Computed values

| Compound | Space group | System | Functional | Remark | Result |
|---|---|---|---|---|---|
| MgN$_2$V | #166 | (10$\bar{1}$0) surface plane, film thickness 6.7 Å | PBEsol+DMFT | - | largest long-lived d-shell local moment in the paramagnetic state 1.074 μB; largest unscreened (instantaneous) d-shell local moment 1.972 μB; quasiparticle mass enhancement 1.974 |
| CaRuO$_3$ (calcium ruthenium trioxide) | #182 | - | PBEsol+DMFT | - | largest long-lived d-shell local moment in the paramagnetic state 0.793 μB; largest unscreened (instantaneous) d-shell local moment 1.676 μB |
| Fe$_2$Ga$_2$S$_5$ | #194 | 2D sheet, number of layers: 2 | PBEsol+DMFT | not the ground state | largest long-lived d-shell local moment in the paramagnetic state 3.285 μB; largest unscreened (instantaneous) d-shell local moment 3.369 μB |
| BiInNi$_2$O$_6$ | #146 | neutral indium vacancy, 40-atom host supercell | PBEsol+DMFT | - | largest long-lived d-shell local moment in the paramagnetic state 1.533 μB; largest unscreened (instantaneous) d-shell local moment 1.729 μB |
| VPt2Se4Te2 | C2/m | Bi substituting for Te, 1 in 6 | PBEsol+DMFT | - | largest long-lived d-shell local moment in the paramagnetic state 2.148 μB; largest unscreened (instantaneous) d-shell local moment 2.568 μB |
| tetragonal N$_3$Nb$_4$ | - | lithium incorporated on the niobium sublattice (5-fold site), substitution level 1/20 | PBEsol+DMFT | - | largest long-lived d-shell local moment in the paramagnetic state 0.080 μB; largest unscreened (instantaneous) d-shell local moment 1.636 μB |
| Ni$_7$Ru | #225 | - | PBEsol+DMFT | - | largest long-lived d-shell local moment in the paramagnetic state 0.433 μB; largest unscreened (instantaneous) d-shell local moment 1.589 μB |
| Cl$_2$Co$_3$O$_{10}$Se$_4$ | #12 | indium incorporated on the cobalt sublattice (site 1 of 2), substitution level 1/6 | PBEsol+DMFT | - | largest long-lived d-shell local moment in the paramagnetic state 2.893 μB; largest unscreened (instantaneous) d-shell local moment 2.915 μB |
| NbMnRu2 | C2/m | - | PBEsol+DMFT | - | largest long-lived d-shell local moment in the paramagnetic state 3.479 μB; largest unscreened (instantaneous) d-shell local moment 3.671 μB |
| antiperovskite Co$_3$NPd | - | indium incorporated on the palladium sublattice, substitution level 1/8 | PBEsol+DMFT | - | largest long-lived d-shell local moment in the paramagnetic state 1.079 μB; largest unscreened (instantaneous) d-shell local moment 1.697 μB |
| CoPt$_8$ | #139 | - | PBEsol+DMFT | - | largest long-lived d-shell local moment in the paramagnetic state 1.758 μB; largest unscreened (instantaneous) d-shell local moment 1.985 μB |
| L10 PtV | - | (110) surface plane, film thickness 5.7 Å | PBEsol+DMFT | - | largest long-lived d-shell local moment in the paramagnetic state 1.012 μB; largest unscreened (instantaneous) d-shell local moment 2.214 μB; quasiparticle mass enhancement 1.650 |
| Co5GaC2 | Immm | - | PBEsol+DMFT | not the ground state | largest long-lived d-shell local moment in the paramagnetic state 0.460 μB; largest unscreened (instantaneous) d-shell local moment 1.518 μB; quasiparticle mass enhancement 1.542 |
| Cu3Au-type MnNi$_3$ | - | lutetium incorporated on the manganese sublattice, substitution level 1/8 | PBEsol+DMFT | - | largest long-lived d-shell local moment in the paramagnetic state 3.488 μB; largest unscreened (instantaneous) d-shell local moment 3.659 μB |
| B2 cobalt monosilicide | - | aluminum incorporated on the cobalt sublattice, substitution level 1/16 | PBEsol+DMFT | - | largest long-lived d-shell local moment in the paramagnetic state 0.248 μB; largest unscreened (instantaneous) d-shell local moment 1.319 μB |
| NiSnO$_3$ (nickel stannate) | #161 | iron incorporated on the nickel sublattice, substitution level 1/8 | PBEsol+DMFT | - | largest long-lived d-shell local moment in the paramagnetic state 3.827 μB; largest unscreened (instantaneous) d-shell local moment 3.849 μB |
| AsBaPRu$_2$ | #107 | germanium incorporated on the arsenic sublattice, substitution level 1/5 | PBEsol+DMFT | - | largest long-lived d-shell local moment in the paramagnetic state 0.061 μB; largest unscreened (instantaneous) d-shell local moment 1.449 μB |
| Mn$_2$Se$_4$Zr | #2 | - | PBEsol+DMFT | - | largest long-lived d-shell local moment in the paramagnetic state 4.442 μB; largest unscreened (instantaneous) d-shell local moment 4.490 μB |
| MnFe2Cd | P4/mmm | Mg substituting for Mn, 1 in 8 | PBEsol+DMFT | - | largest long-lived d-shell local moment in the paramagnetic state 3.551 μB; largest unscreened (instantaneous) d-shell local moment 3.686 μB |
| F$_6$GaInMn | #149 | - | PBEsol+DMFT | - | largest long-lived d-shell local moment in the paramagnetic state 4.921 μB; largest unscreened (instantaneous) d-shell local moment 4.928 μB |
| CrMn$_3$Mo$_2$ | #166 | - | PBEsol+DMFT | - | largest long-lived d-shell local moment in the paramagnetic state 0.483 μB; largest unscreened (instantaneous) d-shell local moment 2.053 μB |
| AuTi | - | (100) thin film, around 14 Å in thickness | PBEsol+DMFT | - | largest long-lived d-shell local moment in the paramagnetic state 0.653 μB; largest unscreened (instantaneous) d-shell local moment 1.777 μB; quasiparticle mass enhancement 1.514 |
| CuRu$_4$Ta$_3$ | #47 | - | PBEsol+DMFT | - | largest long-lived d-shell local moment in the paramagnetic state 0.071 μB; largest unscreened (instantaneous) d-shell local moment 1.497 μB |
| Co$_3$Zn | #187 | nickel incorporated on the cobalt sublattice (next to 12 Co), dopant: Ni, 16.7% | PBEsol+DMFT | - | largest long-lived d-shell local moment in the paramagnetic state 0.874 μB; largest unscreened (instantaneous) d-shell local moment 1.612 μB |